Formula  Space group  Case  Functional  Remark  Result
tetragonal sodium hydroxide  P4/nmm  -  DFT-PBE  -  relative total energy (Cmcm phase taken as zero) 4.97 meV atom⁻¹
orthorhombic NaScSe<sub>2</sub>O<sub>6</sub>  Pnma  applied [010]–[100] shear of +2.25%  DFT (r2SCAN)  doubtful: the cells may differ in a second way, such as a distortion that only some of them made, so their differences needn't come from the stated change  reciprocal of the direction-averaged inverse hole effective mass 1.929 m0; energy relative to the unstrained structure -1.596 meV atom⁻¹
SbVAs₂Br₂  P6̄m2  -  PBE+D3(BJ)  -  electronic density of states near the Fermi level (within about 0.2 eV) 0.441 states/eV per atom; spin polarization around the Fermi energy 24.75 %; maximum spin magnetic moment on a single atom 0.807 Bohr magnetons
hexagonal zirconium disulfide  P6<sub>3</sub>mc  constrained to the SnS<sub>2</sub> lattice  PBE+D3(BJ)  -  mean NN distance 2.564 Å; average of the 6 shortest interatomic distances from the Zr site 2.564 Å